formula  symmetry  system  theory  remark  distance between S and its nearest neighbor Hf in the -2 charge state [angstrom]  off-centre displacement of the S atom at charge -2 [angstrom]  distance between S and its nearest neighbor Hf in the -4 charge state [angstrom]  off-centre displacement of the S atom at charge -4 [angstrom]
HfO2  Pca21  S on O's site, on the 4a site with 3 Hf + 1 O neighbours at a mean 2.21 Å  r2SCAN  this charge state isn't settled  2.39  0.35  2.38  0.37